formula & symmetry & method & remark & magnetic moment [μB per atom] \\
\hline
dolomite-type SrSn(BO3)2 & R-3 & r2SCAN+U & - & 0.00 \\
tetragonal Li2NiTiO4 & No. 119 & DFT-r2SCAN & - & 0.00 \\
trigonal Li5Te2Cl & No. 156 & HSEsol & - & 0.00 \\
cubic Cu3Tc4O12 & No. 204 & DFT-r2SCAN & - & 0.06 \\
trigonal RaBa3Nb2O9 & No. 150 & DFT-r2SCAN & - & 0.00 \\
hexagonal Li2NbO2F & No. 194 & DFT-r2SCAN & - & 0.00 \\
rhombohedral Be3N2 & No. 167 & DFT-PBE & - & 0.00 \\
monoclinic SbO2F & No. 9 & r2SCANh & - & 0.00 \\
monoclinic Rh5B2 & No. 15 & DFT-r2SCAN & - & 0.00 \\
Sn4SF6 & R3 & rev-vdW-DF2 & - & 0.00 \\
rhombohedral Y2MgAl3 & No. 166 & DFT-PBEsol & - & 0.00 \\
NaMoSi2O6 & C2/c & DFT-HSE06 & - & 0.00 \\
monoclinic NiMnSbO6 & No. 12 & DFT-r2SCAN & - & 0.44 \\
orthorhombic NaFe4O2N3 & No. 36 & DFT-r2SCAN & - & 0.00 \\
cubic MgPt(CN)6 & No. 225 & r2SCAN+rVV10 & - & 0.00 \\
LiGaMo2O8 & P-1 & DFT-PBEsol & - & 0.00 \\
monoclinic Fe2GeO5 & No. 9 & r2SCAN+U & - & 0.00 \\
triclinic Fe3O2(SO4)2 & No. 2 & DFT-r2SCAN & - & 0.27 \\
KLi(N3)2 & I4/mcm & DFT-r2SCAN & - & 0.00 \\
trigonal Cr2N & No. 164 & DFT-PBEsol & - & 0.00 \\
orthorhombic HfTa5Se3 & No. 59 & r2SCAN+rVV10 & - & 0.00 \\
BaTaN2 & P4/nmm & DFT-r2SCAN & - & 0.00 \\
monoclinic WReIrB6 & No. 8 & DFT-r2SCAN & - & 0.00 \\
orthorhombic Li4Sm3Sn4 & No. 71 & DFT-r2SCAN & 4f moments left out & 0.00 \\
cubic Ba2NiTcO6 & No. 225 & r2SCAN+U & - & 0.30 \\
rhombohedral SrHgSe2 & No. 166 & DFT-r2SCAN & - & 0.00 \\
monoclinic Th3B2C3 & No. 10 & DFT-PBEsol & - & 0.00 \\
tetragonal MgFe4As2 & No. 136 & DFT-r2SCAN & - & 1.58 \\
hexagonal Sc2Os3Al & No. 194 & DFT-r2SCAN & - & 0.00 \\
tetragonal Na2FeSiSe4 & No. 82 & DFT-r2SCAN & - & 0.00 \\
orthorhombic SrLaO2I & No. 63 & r2SCAN+rVV10 & - & 0.00 \\
triclinic BaGa2SnTe6 & No. 1 & r2SCAN+rVV10 & - & 0.00 \\